Task: estimate the r2SCAN meta-GGA result for an O vacancy plus Cl close to the interface between SiO$_{2}$ and a polar face of GaN (depth 0.7 Å in a-SiO$_{2}$ from interface 1 with the Ga face (0001) of GaN) (remark: one site in one model; includes a wider rearrangement of the stack; the same calculation in HSE06 missed its lab check).
Answer: Fermi level position above the GaN VBM where the stable charge state changes between +1 and -1 2.18 eV